First-principles data

a-InGaZnO4 at a low density of 5.53 g/cm³, Ga atom (with a share of the trapped electrons; neighbours O at 1.88, 1.93 and 1.95 Å; nearest metal Zn at 2.55 Å; 1.63 Å from the defect) at an O vacancy (charge 0; the missing O was bonded to 1 In, 1 Ga and 2 Zn; nearest metals Ga at 1.6 Å, Zn at 1.8 Å, In at 2.2 Å, Zn at 2.6 Å and Ga at 3.5 Å)
functional: r²SCAN
remark: not checked against measurements; a learned potential made the glass; with the core hole its sign may differ
initial-state Ga 1s binding-energy shift (relative to its element's mean in the defect-free film): 0.12 eV
initial-state Ga 1s binding-energy shift (relative to the same atom without the defect): 0.09 eV